Compound	Symmetry	System	measured	Functional	Remark	Result
Al2Si2O7	C2/c	-	Al2Si2O7 (metakaolinite): formation enthalpy = -3.1481 eV/atom (298 K)	MACE-MPA-0 (machine-learned potential)	-	E_f -3.05 eV atom⁻¹
YPtGa3	I-4m2	(100) surface, 6.1 Å film	-	DFT-PBE	doubtful: it includes the strain energy of another functional's geometry	specific surface energy 1.04 J/m2